Simulation summary

Task: estimate the rev-vdW-DF2 result for GaB3N3P [Pmm2] (remark: doubtful).
Answer: reciprocal of the direction-averaged inverse hole effective mass 0.620 m_0

Task: estimate the vdW-DF-C09 result for cubic CdF2 (-1.5% uniaxial strain parallel to [110]) (remark: doubtful).
Answer: reciprocal of the direction-averaged inverse hole effective mass 2.696 m_0